Calculated properties

compound & symmetry & system & method & remark & maximum zone-center phonon frequency (no LO-TO splitting) [cm^-1] \\
\hline
AlIn$_{2}$P$_{3}$ & P3m1, no. 156 & (11$\bar{2}$0) in-plane biaxial strain of +2%, no out-of-plane cell relaxation & DFT (PBE) & without LO-TO splitting & 395 \\